Calculated properties

Within r²SCAN, the (211) surface plane of La<sub>2</sub>Cu<sub>2</sub>In in #127 is found to have a work function Φ of 3.20 eV.

The (001) surface of MoBe4 in I4/mmm was studied in r²SCAN, where its work function Φ equals 4.81 eV.

The (011) surface plane of NdFeRu in #74 was studied in r²SCAN+rVV10, where its work function Φ equals 2.97 eV.

The (02-21) surface plane of δ-Ni<sub>2</sub>Al<sub>3</sub> (no spin) was studied in r²SCAN, where its work function Φ equals 4.23 eV.

The (001) surface plane of Ta<sub>3</sub>Te<sub>2</sub> in #139 was studied in r²SCAN+D4, where its work function Φ equals 3.71 eV.

Within r²SCAN, the (10-10) surface plane of LaMg<sub>2</sub>Cu<sub>9</sub> in #194 is found to have a work function Φ of 3.62 eV.

Within r²SCAN, the (010) surface of Gd4Mo4O11 in Pbam is found to have a work function Φ of 2.25 eV.

Within r²SCAN, the (102) surface plane of FeCoSi<sub>2</sub> in #4 is found to have a work function Φ of 4.63 eV.

Within r²SCAN, the (001) surface plane of Hf<sub>2</sub>Nb<sub>2</sub>C<sub>3</sub> in #12 is found to have a work function Φ of 3.58 eV.

Within r²SCAN, the (110) surface plane of Hf<sub>2</sub>AlSi in #38 is found to have a work function Φ of 4.43 eV.

The (101) surface of LaPdAg2 in I4/mmm was studied in r²SCAN, where its work function Φ equals 2.54 eV.

Within r²SCAN, the (121) surface plane of Ti<sub>5</sub>Rh<sub>6</sub>Al in #71 is found to have a work function Φ of 4.02 eV.

Within r²SCAN, the (221) surface of HfRu3B in Pm-3m is found to have a work function Φ of 4.54 eV.

Within r²SCAN+rVV10, the (10-10) surface plane of W<sub>2</sub>N in #194 is found to have a work function Φ of 4.98 eV.

The (10-10) surface of δ′-NbN in P63/mmc was studied in GGA-PBEsol, where its work function Φ equals 3.67 eV. In the lab, NbN (phase not stated) shows a work function of 3.92 eV.

The (310) surface plane of KPt<sub>4</sub>Si<sub>4</sub> in #97 was studied in r²SCAN, where its work function Φ equals 3.85 eV.

Within r²SCAN, the (011) surface of Tm2Ir2Cu in Immm is found to have a work function Φ of 4.09 eV.

The (100) surface plane of La<sub>3</sub>Pt<sub>4</sub>In<sub>7</sub> in #12 was studied in r²SCAN, where its work function Φ equals 3.31 eV.

The (010) surface plane of Pd<sub>2</sub>B in #58 was studied in RPBE, where its work function Φ equals 4.33 eV.

The (001) surface of Ca3Rh2 in I4/mmm was studied in r²SCAN, where its work function Φ equals 2.57 eV.

Within r²SCAN, the (10-11) surface plane of HfOsGe in #189 is found to have a work function Φ of 3.97 eV.

The (311) surface of TiNbIr2 in P4/mmm was studied in r²SCAN, where its work function Φ equals 4.12 eV.

Within r²SCAN, the (112) surface of MnCoAs in Pnma is found to have a work function Φ of 4.36 eV.

Within r²SCAN+rVV10, the (010) surface plane of Cu<sub>2</sub>GaTe<sub>3</sub> in #44 is found to have a work function Φ of 5.15 eV.